| Formula | Space group | Functional | Calculated band gap [eV] |
|---|---|---|---|
| Li2BeSiTe4 | P1 | LDA | 0.4 |